compound; system; method; remark; ¹⁷O quadrupolar coupling constant C_Q [MHz]
low-density a-InGaZnO₄ model with ρ = 5.53 g·cm⁻³; "O atom (bonded to 2 Ga and 1 Zn; 2.88 Å from the defect) at an O vacancy holding one H (charge +1; as H on metal; the missing O was bonded to 1 Ga and 2 Zn; nearest metals Zn at 2.1 Å, Ga at 2.2 Å, Zn at 2.5 Å, Zn at 3.3 Å and Ga at 3.8 Å)"; LAK on r²SCAN geometries; "such values missed their lab check; a learned potential made the glass; includes a lasting rearrangement of the glass"; 4.99